DFT results

DFT (r2SCAN) run on Hf2Mg2C (R-3m) (remark: doubtful: the cell is unstable against strain in DFT) finished: elastic constant C11 = 135.8 GPa, elastic constant C12 = 107.2 GPa, elastic constant C13 = 19.13 GPa, elastic constant C33 = 158.8 GPa, elastic constant C44 = -435.3 GPa